DFT results

[PET-MAD-S 1.6 (machine-learned potential)] tetragonal Ag2MgSnTe4 (space group I-4, No. 82): E_f = -0.40 eV atom⁻¹
[hybrid DFT (HSE06)] orthorhombic NNbO2Sr (space group Ima2, No. 46): E_f = -2.42 eV atom⁻¹
[PET-MAD-S 1.6 (machine-learned potential)] rhombohedral Au2CuZn4 (space group R-3m, No. 166): E_f = -0.17 eV atom⁻¹
[DFT (LDA)] cubic Pd2ScY (space group Fm-3m, No. 225): E_f = -0.88 eV atom⁻¹
[PET-OMat-S (machine-learned potential)] tetragonal Mg4S5Zn (space group I-4m2, No. 119): E_f = -1.29 eV atom⁻¹
[MS2] tetragonal CdGa2Zr (space group P4/mmm, No. 123) (remark: doubtful: it includes the strain energy of another functional's geometry): E_f = -0.48 eV atom⁻¹
[PET-MAD-S 1.6 (machine-learned potential)] tetragonal SrZn2 (space group I41/amd, No. 141): E_f = -0.27 eV atom⁻¹
[r²SCAN+D3(BJ)-ATM] triclinic C4CdHgN4SSe3 (space group P1, No. 1) (remark: doubtful: it includes the strain energy of another functional's geometry): E_f = 0.19 eV atom⁻¹